DFT results

formula  symmetry  system  method  remark  result
HfSe3  P21/m  -  r²SCAN+D3(BJ)  -  theoretical direct band gap 0.832 eV
Cd2ZnS2Se  Imm2  -  DFT (LDA)  -  hole eff. mass (directional harmonic avg.) 0.222 m_e
anti-CdI2-type Ti₂O  P3̄m1, no. 164  sheared by +2.25% between the [0001] and [11̄00] axes  PBEsol+DMFT  -  theoretical electronic band gap 0.00 eV
LuBiO4  P21/c  +1% uniaxial strain along [001], other dimensions held  DFT-r2SCAN  -  theoretical direct band gap 1.164 eV
monoclinic Al₅Cu₂Co₂Ag  C2/m, no. 12  -  DFT-r2SCAN  -  E_f -0.25 eV/atom
orthorhombic InIr₂B  Cmcm, no. 63  -  DFT-PBEsol  -  DOS within ~0.2 eV of E_F 0.299 states/eV per atom
Ga5Al3Te3Se5  P3m1  at 0.5 GPa  DFT (LDA)  -  average electron effective mass 0.37 m_e
orthorhombic CoLiCl₃  Cmc2₁, no. 36  treated as non-magnetic  PBEsol+SOC  doubtful: it includes the strain energy of another functional's geometry  energy difference ΔE relative to the calculation started from ferromagnetic (FM) order 931.7 meV per Co atom
La2OS2  P4/nmm  -  rev-vdW-DF2  doubtful: it includes the strain energy of another functional's geometry  E_f -2.78 eV/atom
monoclinic InCdAgSe₃  Cm, no. 8  Cm site ordering, fraction of unlike pairs = 57%  DFT-HSE06  -  average volume per atom 28.6 Å³ per atom
trigonal NiPt₂Ti₃Si₃  P3m1, no. 156  ε_[112̄0] = -2%, uniaxial  LAK  -  theoretical direct band gap 1.410 eV
orthorhombic Cu₃CaO₄  Cmmm, no. 65  -  WC  -  magnetic moment 0.00 μB/atom
rhombohedral SnIn₂Au₄  R3̄m, no. 166  -  DFT-r2SCAN  -  DOS within ~0.2 eV of E_F 0.290 states/eV per atom
InGa3Sb3As  R3m  -  DFT-HSE06  -  theoretical direct band gap 0.550 eV
monoclinic SnHgAs  C2, no. 5  -  DFT-HSE06  -  theoretical electronic band gap 0.00 eV
Rb2HgF6  Fm-3m  -  DFT-PBEsol  -  average volume per atom 18.1 Å³ per atom